Simulation summary

A nitrogen substitutional on oxygen (N(O)) (site 2 of 3) in monoclinic UCd2O5 in C2/c, no. 15 (site fraction 1/20) was studied in HSE06 hybrid DFT, where its computed energy separation between the highest filled and lowest empty states equals 2.070 eV, its total magnetization of the cell equals 1 μB and its largest single-site spin moment (m_max) equals 0.660 μB.